Calculated properties

Within DFT-LDA, GaBN2 (P-4m2) (uniaxial strain ∥ [110]: +1%) is found to have a calculated band gap of 3.05 eV.
Cs2PdHgBr6 (I4/mmm) (-3% uniaxial strain along [100]) was studied in GGA-PBEsol, where its calculated band gap equals 0.67 eV.
When unstrained WO3 (P21/c) is measured, the band gap is 2.75 eV (crystalline). Within r²SCAN, WO3 (P-42_1m) (uniaxial strain ∥ [001]: -1.6%) is found to have a calculated band gap of 1.75 eV.
Within HSE, C15Bi2O15W3 (P-1) (at 0.5 GPa) is found to have a calculated band gap of 2.68 eV.